Computed values

r2SCAN+rVV10 predicts that Sr2GeS4 (Pnma, no. 62) has a nearest neighbours (Ge–S) of 2.18 Å and a nearest neighbours (Sr–S) of 2.86 Å.
r2SCAN+U+rVV10 gives AgCrI4 (C2/m, no. 12) a nearest neighbours (Cr–I) of 2.77 Å and a nearest neighbours (Ag–I) of 2.97 Å.
r2SCAN+rVV10 predicts that CsAu3Se2 (P-3m1, no. 164) has a nearest neighbours (Au–Se) of 2.45 Å and a nearest neighbours (Cs–Se) of 3.74 Å.
r2SCAN meta-GGA predicts that Cs2ZrTe3O12 (R-3m, no. 166) has a nearest neighbours (Te–O) of 1.87 Å, a nearest neighbours (Zr–O) of 2.08 Å and a nearest neighbours (Cs–O) of 3.19 Å.
r2SCAN meta-GGA gives Ba4Pd3NbO12 (R-3m, no. 166) a nearest neighbours (Nb–O) of 1.97 Å, a nearest neighbours (Pd–O) of 2.01 Å and a nearest neighbours (Ba–O) of 2.86 Å.
r2SCAN meta-GGA predicts that Mg3CrHf2N6 (C2/m, no. 12) has a nearest neighbours (Cr–N) of 2.10 Å, a nearest neighbours (Hf–N) of 2.13 Å and a nearest neighbours (Mg–N) of 2.16 Å.
r2SCAN+rVV10 predicts that ordered Cs0.5K1.5AgP (Pm, no. 6) has a nearest neighbours (Ag–P) of 2.44 Å, a nearest neighbours (K–P) of 3.31 Å, a nearest neighbours (K–K) of 3.42 Å and a nearest neighbours (Cs–K) of 3.45 Å.
r2SCAN+U predicts that NiAs2O4 (P42/mbc, no. 135) has a nearest neighbours (As–O) of 1.73 Å and a nearest neighbours (Ni–O) of 2.02 Å.